Computed values

| compound | space group | case | method | remark | result |
|---|---|---|---|---|---|
| Au5AgZn4 | P4/mmm | - | r2SCAN meta-GGA | - | cell volume per atom 16.0 Å3/atom |
| InGa5AlAs7 (indium gallium aluminum arsenide) | #160 | V_Ga× (site 2 of 5), 42 atoms per supercell | HSE06 hybrid DFT | doubtful: a hybrid seldom loses a moment, so this one has probably kept a false state from its start | calculated largest spacing between adjacent energy levels near the Fermi level 0.483 eV; calculated energy gap between occupied and unoccupied states 0.000 eV; total spin moment per cell 0.000 μ_B; largest local spin magnetic moment μ_spin 0.003 μ_B |
| Hf3Ti2In3 | P63/mcm | (11-20) surface, 8.2 Å film | HSE12s | - | work function Φ 4.54 eV |
| YAu2Si2 (yttrium gold silicide) | #139 | As_Si, 1/10 substitution | rMS-RPBEl | - | electronic DOS in a window of about ±0.4 eV centered on the Fermi energy 0.243 states/eV per atom |
| Rb2LiAlH6 (rubidium lithium aluminum hydride) | #164 | O_i×, 60-atom host supercell, chemical potentials taken from the elemental phases | r2SCAN meta-GGA | - | formation energy E_f -3.78 eV |
| AgAsO3(110) surface | #12 | film thickness 12.2 Å | HSE06 hybrid DFT | - | calculated direct band gap 2.285 eV |
| scheelite-type CaMoO4 | #88 | K_Ca, 1/4 substitution | DFT (PBEsol) | - | total spin moment per cell 0.993 μ_B; largest local spin magnetic moment μ_spin 0.087 μ_B |
| Zr2FeAl3 | R-3m | - | HSE06 hybrid DFT | - | electronic DOS in a window of about ±0.4 eV centered on the Fermi energy 0.570 states/eV per atom; near-EF spin polarization 8.62 %; largest local spin magnetic moment μ_spin 3.073 μ_B |
| NbRhNi2 intermetallic | #59 | (001) surface plane, film thickness 13.8 Å | r2SCAN meta-GGA | - | work function Φ 4.59 eV |
| PbCd2SeTe2 | #8 | - | HSE06 hybrid DFT | - | calculated direct band gap 2.164 eV |
| Y2Ni2O5 (yttrium nickel oxide) | #84 | - | r2SCAN meta-GGA | - | cell volume per atom 11.4 Å3/atom |
| Mg6Ir2Rh intermetallic | - | (0001) slab, with a thickness of about 8 Å, orientation given in the ordered crystal's own axes | DFT (PBEsol) | - | work function Φ 3.26 eV |
| BaAg3Te3 (barium silver telluride) | #148 | I_Te, 1/12 substitution | HSE06 hybrid DFT | - | substitutional energy -1.29 eV |
| TiVO4 (titanium vanadium oxide) | #109 | - | LDA+U | - | largest local spin magnetic moment μ_spin 0.999 μ_B |
| Zr2Sn2S5Se3 | P3m1 | P substituting for S (site 4 of 5), 1 in 20 | r²SCAN+D3(BJ) | - | calculated largest spacing between adjacent energy levels near the Fermi level 0.471 eV; calculated energy gap between occupied and unoccupied states 0.000 eV |
| MgRuAs (magnesium ruthenium arsenide) | #189 | (10-10) surface plane, film thickness 5.8 Å | DFT (PBEsol) | - | work function Φ 4.24 eV |
| Cu2In3Ga | P-4m2 | Sn substituting for In (site 2 of 3), 1 in 12 | r2SCAN meta-GGA | - | substitutional energy 0.13 eV |
| Ru5Rh intermetallic | #155 | V_Rh×, 24 atoms per supercell | r2SCAN meta-GGA | - | average outward movement of the atoms coordinating the defect site -0.033 Å; maximum host-atom displacement 0.048 Å |
| SrPdSb | P-6m2 | - | DFT (PBEsol) | - | electronic DOS in a window of about ±0.2 eV centered on the Fermi energy 0.510 states/eV per atom; average vF 5.864 10⁵ m/s |
| Ga3SeS2 | Cm | - | HISS | - | calculated band gap 2.58 eV |
| CdGeN2(010) surface | #33 | film thickness 13.7 Å | r2SCAN meta-GGA | - | electron affinity χ 4.59 eV |
| Y5SiSe5(100) surface | #12 | film thickness 6.1 Å | r²SCAN+SOC | doubtful: it includes the strain energy of another functional's geometry | surface energy 1.31 J/m^2 |
| Pt3TeS2Se3 | #156 | V_S× (site 1 of 2), 36 atoms per supercell | rVV10 | - | electronic DOS in a window of about ±0.4 eV centered on the Fermi energy 0.357 states/eV per atom |
| Ba2AuGa3Al4 | P-4m2 | - | HISS | - | electronic DOS in a window of about ±0.4 eV centered on the Fermi energy 0.285 states/eV per atom |